hybrid DFT (HSE06) predicts that the neutral lithium interstitial (Li_{i}) in Sc2IrInO8 (space group Cmmm) (supercell of 24 atoms) has a density of electronic states g(E) within roughly 0.4 eV on either side of the Fermi level of 0.187 states/eV per atom.
rVV10 predicts that AuSb2F12 (space group P-1) (remark: doubtful: a missing or small moment may come from starting with too little spin, or none) has a density of electronic states g(E) within roughly 0.4 eV on either side of the Fermi level of 0.184 states/eV per atom.
hybrid DFT (HSE06) gives substitutional rhenium on the niobium site (Re_{Nb}) (5-fold site) in tetragonal Nb4N3 (substituted fraction x = 1/20) a density of electronic states g(E) within roughly 0.4 eV on either side of the Fermi level of 0.275 states/eV per atom.
BEEF-vdW gives substitutional arsenic on the antimony site (As_{Sb}) in YbCuSb (space group Cmc21) (substituted fraction x = 1/8) (remark: doubtful: the cells may differ in a second way, such as a distortion that only some of them made, so their differences needn't come from the stated change) a density of electronic states g(E) within roughly 0.4 eV on either side of the Fermi level of 0.084 states/eV per atom.
DFT-PBEsol gives Ta2WCo9 (space group P4/mmm) a density of electronic states g(E) within roughly 0.4 eV on either side of the Fermi level of 0.941 states/eV per atom.
HSE12s gives Pt3Ge (space group I4/mcm) a density of electronic states g(E) within roughly 0.4 eV on either side of the Fermi level of 0.241 states/eV per atom.
r2SCAN+rVV10 gives a neutral platinum vacancy defect (Vac_{Pt}) in CrPt2 (space group Fmmm) (supercell of 36 atoms) a density of electronic states g(E) within roughly 0.4 eV on either side of the Fermi level of 0.663 states/eV per atom, a spin polarization near the Fermi level of 0.76 %, a total spin moment ms of the cell of 0.220 Bohr magnetons and a largest local spin magnetic moment μ_spin of 3.034 Bohr magnetons.
DFT (r2SCAN) predicts that neutral antisite iridium on the copper sublattice (Ir_{Cu}) in IrCuAl2 (space group Fm-3m) (supercell of 32 atoms) has a density of electronic states g(E) within roughly 0.4 eV on either side of the Fermi level of 0.310 states/eV per atom.